First-principles data

[LAK ΔSCF on r2SCAN geometries] amorphous InGaZnO4 (cooled at 3 K/ps), Ga atom (with a share of the trapped electrons; neighbours O at 1.86 and 1.87 Å; nearest metal Ga at 2.56 Å; 3.53 Å from the defect) at an O vacancy holding one H (charge -1; as H on metal; the missing O was bonded to 1 Ga and 2 Zn; nearest metals Ga at 1.8 Å, Zn at 2.0 Å, Zn at 2.7 Å, Ga at 3.0 Å and Ga at 3.3 Å) (remark: not checked against measurements; a learned potential made the glass; metals trap two of the electrons, and in HSE06 such forms are almost never as stable as charge +1; includes a lasting rearrangement of the glass; without the cell's charged background, about 0.2 eV higher per unit of positive charge): Ga 2p BE shift vs. mean Ga BE of the defect-free film = -0.38 eV